Computed values

RPBE+D3 run on Hg₂ZnTe₃ (C2, monoclinic), +2% biaxial strain in the (001) plane, other dimensions held (remark: doubtful) finished: hole mass (harmonic mean over directions) = 0.555 m_e
SCAN run on TiNbNO₃ (P2₁, monoclinic), on the lattice of ZrNbNO3 (remark: doubtful) finished: hole mass (harmonic mean over directions) = 1.523 m_e
r2SCAN meta-GGA run on In₂GaAl₃P₆ (P-4m2, tetragonal) finished: hole mass (harmonic mean over directions) = 0.290 m_e
DFT (PBEsol) run on SrZnF₄ (P4/mmm, tetragonal) (remark: doubtful) finished: hole mass (harmonic mean over directions) = 1.810 m_e
DFT (PBE) run on Al₃SbPAs (P3m1, trigonal) finished: hole mass (harmonic mean over directions) = 0.243 m_e, shear modulus (Hill average) = 36.94 GPa, Young's modulus (Hill average) = 92.76 GPa, elastic constant C11 = 117.8 GPa, elastic constant C12 = 37.52 GPa
mBJ run on yttrium orthoniobate (YNbO₄) (Cmmm, orthorhombic) finished: hole mass (harmonic mean over directions) = 2.857 m_e
DFT (PBEsol) run on ZrSiC₂ (P6₃mc, hexagonal), -2% biaxial strain in the (0001) plane finished: hole mass (harmonic mean over directions) = 0.603 m_e, energy relative to the unstrained cell = 11.53 meV/atom, mean in-plane stress, positive in tension = -7.170 GPa
LAK run on β-lithium alanate, -1% uniaxial strain along [001] finished: hole mass (harmonic mean over directions) = 4.138 m_e, energy relative to the unstrained cell = 0.123 meV/atom, uniaxial stress, positive in tension = -0.230 GPa
GLLB-SC run on ordered GeS₀.₁₂₅Se₀.₈₇₅ (Cm, monoclinic), -0.75% uniaxial strain along [010] (remark: doubtful) finished: hole mass (harmonic mean over directions) = 0.445 m_e
DFT (PBEsol) run on MnN₂O₆ (Pa-3, cubic) finished: hole mass (harmonic mean over directions) = 3.583 m_e, largest spin moment on one atom = 4.488 μB
r2SCAN+rVV10 run on ZrWO₅ (C2, monoclinic), C2 order finished: hole mass (harmonic mean over directions) = 2.834 m_e, energy relative to the Amm2 order = -67.83 meV/atom
DFT (PBE) run on sodium trifluorozincate (NaZnF₃) (Pnma, orthorhombic), +3% biaxial strain in the (001) plane, other dimensions held (remark: doubtful) finished: hole mass (harmonic mean over directions) = 1.576 m_e
DFT-LDA run on Sc2Ge2Te5 (P-3m1) finished: hole mass (harmonic mean over directions) = 0.528 m_e, shear modulus (Hill average) = 24.96 GPa, Young's modulus (Hill average) = 62.15 GPa, elastic constant C11 = 88.86 GPa, elastic constant C12 = 22.07 GPa
DFT (PBE) run on Nb2O5 (Pbam) (remark: doubtful) finished: hole mass (harmonic mean over directions) = 5.046 m_e
DFT (PBE) run on YAlN₂ (P-6m2, hexagonal) (remark: doubtful) finished: hole mass (harmonic mean over directions) = 0.252 m_e
vdW-DF-cx run on K5CuSb2 (R-3m), +2.4% biaxial strain in the (0001) plane, other dimensions held (remark: doubtful) finished: hole mass (harmonic mean over directions) = 1.064 m_e
DFT (PBEsol) run on YScInN₃ (P3m1, trigonal), -3% uniaxial strain along [0001], other dimensions held finished: hole mass (harmonic mean over directions) = 0.575 m_e, energy relative to the unstrained cell = 12.81 meV/atom, uniaxial stress, positive in tension = -10.64 GPa
DFT (PBEsol) run on ordered W₀.₅Mo₀.₅O₃ (P4cc, tetragonal), -1.5% uniaxial strain along [001] (remark: doubtful) finished: hole mass (harmonic mean over directions) = 1.779 m_e
DFT (PBE) run on CsCdF₂I (Pmmm, orthorhombic) finished: hole mass (harmonic mean over directions) = 0.728 m_e, shear modulus (Hill average) = 11.00 GPa, Young's modulus (Hill average) = 29.45 GPa, Poisson's ratio (Hill average) = 0.339, longitudinal speed of sound in a polycrystal = 3.033 km/s
DFT (PBEsol) run on BaZn₂PAs (P3m1, trigonal) finished: hole mass (harmonic mean over directions) = 0.173 m_e
DFT (PBE) run on Hf3ZrO8 (Pmm2) (remark: doubtful) finished: hole mass (harmonic mean over directions) = 1.216 m_e
DFT (PBEsol) run on BiCl3, sheet finished: hole mass (harmonic mean over directions) = 8.839 m_e
DFT (PBE) run on Li6NBr3 (I4/m), -4.5% uniaxial strain along [100], other dimensions held (remark: doubtful) finished: hole mass (harmonic mean over directions) = 2.193 m_e
AM05 run on InAl₂N₃ (P6₃mc, hexagonal) finished: hole mass (harmonic mean over directions) = 0.739 m_e
DFT (PBEsol) run on Pd3Nb2Se8 (Pbam), -2% biaxial strain in the (001) plane (remark: doubtful) finished: hole mass (harmonic mean over directions) = 0.716 m_e
r2SCAN meta-GGA run on ordered Al₀.₂₅Ga₀.₇₅P (P-43m, cubic), -2.4% biaxial strain in the (001) plane finished: hole mass (harmonic mean over directions) = 0.266 m_e, energy relative to the unstrained cell = 11.44 meV/atom, mean in-plane stress, positive in tension = -3.797 GPa
r2SCAN meta-GGA run on Cu₂ScGaO₄ (P-3m1, trigonal) (remark: doubtful) finished: hole mass (harmonic mean over directions) = 1.881 m_e
r2SCAN+D3(BJ) run on ordered ZnSi₀.₂₅Ge₀.₇₅N₂ (P1, triclinic), +1.2% uniaxial strain along [010] finished: hole mass (harmonic mean over directions) = 1.244 m_e, energy relative to the unstrained cell = 1.025 meV/atom, uniaxial stress, positive in tension = 2.380 GPa
r2SCAN+rVV10 run on ordered SrZr₀.₅Ti₀.₅O₃ (P4mm, tetragonal) (remark: doubtful) finished: hole mass (harmonic mean over directions) = 1.396 m_e
PBEsol+D3 run on In₂GaP₃ (Imm2, orthorhombic), +0.8% uniaxial strain along [010] finished: hole mass (harmonic mean over directions) = 0.155 m_e, energy relative to the unstrained cell = 0.440 meV/atom, uniaxial stress, positive in tension = 0.791 GPa
DFT (PBE) run on ordered Mg₀.₂₅Cd₀.₂₅Zn₀.₅O (P3m1, trigonal), +1% uniaxial strain along [11-20] finished: hole mass (harmonic mean over directions) = 0.662 m_e, energy relative to the unstrained cell = 0.363 meV/atom, uniaxial stress, positive in tension = 0.967 GPa
DFT (PBEsol) run on CsNbWO6 (Imma), +3% biaxial strain in the (100) plane (remark: doubtful) finished: hole mass (harmonic mean over directions) = 1.668 m_e